First-principles data

Compound  Symmetry  Method  Remark  Magnetic moment [μB/atom]  experimental value
CoI4O12  #4  r2SCAN+U  the magnetic order is undecided  0.06  -
CoPd3Se  #4  r2SCAN  -  0.00  -
Lu2NiO4  #2  r2SCAN+U  the magnetic order is undecided  0.10  -
HfSbSe6Si  #2  HSE06+D3  -  0.00  -
GeK2MgTe4  #121  r2SCAN  -  0.00  -
HNi3Sc  #221  PBEsol  -  0.00  -
Cr3Si5Zr2  #194  r2SCAN  the magnetic order is undecided  0.00  -
Zr21S8  I4/m  r2SCAN  -  0.00  -
AgCu2Ir  #147  r2SCAN  -  0.00  -
GdO3Ti  #63  r2SCAN+U  -  0.00  GdO3Ti (Pnma): saturation moment per atom 1.16 μB (at high field, magnetization)
Al8Mn4Th  #139  r2SCAN  -  0.00  -
YAu3S3  Im-3  r2SCAN+rVV10  -  0.00  -
AlFeOs2  #164  r2SCAN  -  0.00  -
BaCr2F12Mn2  #224  r2SCAN  -  0.94  -
Rh3PtIn2Sb2  P2/m  r2SCAN  -  0.00  -
Hf2O6Si  #149  r2SCAN  -  0.00  -
Pt2Se  #115  r2SCAN+rVV10  -  0.00  -
Ge3Se4  #19  r2SCAN+rVV10  -  0.00  -
Al5BiP4  #38  r2SCAN+rVV10  -  0.00  -
Ba2RuO6  Fm-3m  r2SCAN  -  0.00  -
Cu3O4Ru  #2  r2SCANh  -  0.00  -
GeMoSe5  #2  r2SCAN+rVV10  -  0.00  -
IrNb3  #223  r2SCAN  -  0.00  -
F3Mn2  #216  HSE06  -  0.00  -